First-principles data

When an ordered monolayer of the amine C4H11N (R-NH2 → RNH2*, R = butyl) on clean ruthenium (0001) surface (2-molecule cell, 4.54 molecules/nm²) is calculated with optB88-vdW on rev-vdW-DF2 geometries (remark: this kind of calculation missed its lab check; such changes were mostly too negative; noisy by about 0.05 eV), the change in work function on coating is -2.92 eV.

When an ordered monolayer of the alkyne C14H26 (R-C≡CH → RCC* + ½ H2, R = dodecyl) on clean copper (111) surface (1-molecule cell, 4.55 molecules/nm²) is calculated with optB88-vdW on rev-vdW-DF2 geometries (remark: this kind of calculation missed its lab check; such changes were mostly too negative; noisy by about 0.05 eV), the change in work function on coating is -1.95 eV.

When an ordered monolayer of the phosphonic acid C10H6F17O3P (R-PO(OH)2 → RPO3H* + H*, R = 1H,1H,2H,2H-perfluorodecyl, H* on a surface anion) on pristine m-HfO2(001) (2-molecule cell, 2.53 molecules/nm²) is calculated with BEEF-vdW on rev-vdW-DF2 geometries (remark: this kind of calculation missed its lab check; such changes were mostly too negative; protons moved, so the layer isn't quite the equation's product; includes a rearrangement of the surface), the change in work function on coating (the step in the vacuum level, with no band bending) is -0.54 eV.

When an ordered monolayer of the aminosilane C16H37NSi (O-H* + R-SiMe2(NMe2) → O-SiMe2R* + HNMe2, R = dodecyl) on α-cristobalite SiO2(101) (4.9 single silanols/nm²) (2-molecule cell, 2.45 molecules/nm²) is calculated with BEEF-vdW on rev-vdW-DF2 geometries (remark: this kind of calculation missed its lab check; such changes were mostly too negative), the change in work function on coating (the step in the vacuum level, with no band bending) is -0.63 eV.

We ran BEEF-vdW on rev-vdW-DF2 geometries on an ordered monolayer of the phosphonic acid C6H7O3P (R-PO(OH)2 → RPO3H* + ½ H2, R = phenyl) on bare Ta(110) (4.35 molecules per nm², 2 per cell) (remark: this kind of calculation missed its lab check; such changes were mostly too negative) and found that its change in work function on coating is -2.70 eV.

We ran optB88-vdW on rev-vdW-DF2 geometries on an ordered monolayer of the carboxylic acid C19H38O2 (R-COOH → RCOO* + H*, R = octadecyl, H* on a surface anion) on pristine Cu2O(111) (1-molecule cell, 3.23 molecules/nm²) (remark: this kind of calculation missed its lab check; such changes were mostly too negative; a non-stoichiometric surface may be more stable; protons moved, so the layer isn't quite the equation's product; includes a rearrangement of the surface) and found that its change in work function on coating (the step in the vacuum level, with no band bending) is -1.38 eV.

We ran BEEF-vdW on rev-vdW-DF2 geometries on an ordered monolayer of the thiol C8H18S (R-SH → RS* + H*, R = octyl, H* on a surface anion) on pristine m-ZrO2(-111) (1-molecule cell, 2.25 molecules/nm²) (remark: this kind of calculation missed its lab check; such changes were mostly too negative) and found that its change in work function on coating (the step in the vacuum level, with no band bending) is -0.69 eV.

We ran optB88-vdW on rev-vdW-DF2 geometries on an ordered monolayer of the silanetriol C12H28O3Si (O-H* + R-Si(OH)3 → O-Si(OH)2R* + H2O, R = dodecyl) on 4H-SiC(0001), with one OH on each top Si atom (4.88 molecules per nm², 2 per cell) (remark: this kind of calculation missed its lab check; on the hexagonally stacked one of this polytype's two terraces; such changes were mostly too negative; the silanes aren't cross-linked) and found that its change in work function on coating (the step in the vacuum level, with no band bending) is -0.05 eV.

We ran BEEF-vdW on rev-vdW-DF2 geometries on an ordered monolayer of the thiol C12H23F3S (R-SH → RS* + ½ H2, R = 12,12,12-trifluorododecyl) on clean cobalt (0001) surface (1-molecule cell, 4.76 molecules/nm²) (remark: this kind of calculation missed its lab check; such changes were mostly too negative) and found that its change in work function on coating is -0.05 eV.

We ran optB88-vdW on rev-vdW-DF2 geometries on an ordered monolayer of the phosphonic acid C12H24F3O3P (R-PO(OH)2 → RPO3H* + H*, R = 12,12,12-trifluorododecyl, H* on a surface anion) on bare monoclinic WO3(001) (1.84 molecules per nm², 1 per cell) (remark: this kind of calculation missed its lab check; such changes were mostly too negative; protons moved, so the layer isn't quite the equation's product) and found that its change in work function on coating (the step in the vacuum level, with no band bending) is -0.97 eV.

We ran rev-vdW-DF2 on an ordered monolayer of the carboxylic acid C19H38O2 (R-COOH → RCOO* + H*, R = octadecyl, H* on a surface anion) on TiO2 (anatase, (101) surface, no adsorbates) (1-molecule cell, 2.58 molecules/nm²) (remark: this kind of calculation missed its lab check; such changes were mostly too negative) and found that its change in work function on coating (the step in the vacuum level, with no band bending) is -1.08 eV.

We ran rev-vdW-DF2 on an ordered monolayer of the sulfonic acid C4H10O3S (R-SO3H → RSO3* + ½ H2, R = butyl) on clean molybdenum (110) surface (1-molecule cell, 4.77 molecules/nm²) (remark: this kind of calculation missed its lab check; such changes were mostly too negative) and found that its change in work function on coating is -3.09 eV.

When an ordered monolayer of the carboxylic acid C7H6O2 (R-COOH → RCOO* + H*, R = phenyl, H* on a surface anion) on clean (0001) facet of α-phase Al2O3 (2-molecule cell, 3.41 molecules/nm²) is calculated with rev-vdW-DF2 (remark: this kind of calculation missed its lab check; such changes were mostly too negative), the change in work function on coating (the step in the vacuum level, with no band bending) is -1.26 eV.

We ran rev-vdW-DF2 on an ordered monolayer of the phosphonic acid C8H19O3P (R-PO(OH)2 → RPO3* + H2, R = octyl) on clean tungsten (110) surface (1-molecule cell, 4.72 molecules/nm²) (remark: this kind of calculation missed its lab check; such changes were mostly too negative) and found that its change in work function on coating is -1.74 eV.

We ran rev-vdW-DF2 on an ordered monolayer of the thiol C2H6S (R-SH → RS* + ½ H2, R = ethyl) on clean nickel (111) surface (1-molecule cell, 3.85 molecules/nm²) (remark: this kind of calculation missed its lab check; such changes were mostly too negative) and found that its change in work function on coating is -1.95 eV.

When an ordered monolayer of the thiol C4H10S (R-SH → RS* + ½ H2, R = butyl) on clean iridium (111) surface (2-molecule cell, 4.49 molecules/nm²) is calculated with rev-vdW-DF2 (remark: this kind of calculation missed its lab check; such changes were mostly too negative), the change in work function on coating is -2.12 eV.